Calculated properties

| Compound | Symmetry | Case | Theory | Density of states within about 0.4 eV of the Fermi energy [states/eV per atom] | Degree of spin polarisation around EF [%] | Total magnetic moment per cell [μB] | max. atomic spin moment ms [μB] |
|---|---|---|---|---|---|---|---|
| Pd12MnSb3 | P4/mmm | neutral missing Pd atom (V_Pd) (site 2 of 5), calculated in a cell of 32 atoms | PBEsol | 0.475 | -2.19 | 9.646 | 4.075 |